Calculated properties

TiHf3S5Se3 (P3m1) / PBEsol (remark: doubtful: it includes the strain energy of another functional's geometry) / ΔHf -1.47 eV atom⁻¹
Au2SiSe3 (Cmc2_1) / r²SCAN+D3(BJ) / ΔHf -0.21 eV atom⁻¹
Ga4SSe3Te2 (R3m) / rVV10 / ΔHf -0.32 eV atom⁻¹
BaZn2PtAu (I4mm) / PBEsol / ΔHf -0.53 eV atom⁻¹
GaSiSb (P-3m1) / HSE06 / ΔHf -0.02 eV atom⁻¹
Ba3Y (P4/mmm) / LDA / ΔHf 0.15 eV atom⁻¹
TaGe2 (I4/mcm) / TPSS / ΔHf -0.05 eV atom⁻¹
BaCaAu4Si4 (Cmmm) / LDA (remark: doubtful: it includes the strain energy of another functional's geometry) / ΔHf -0.52 eV atom⁻¹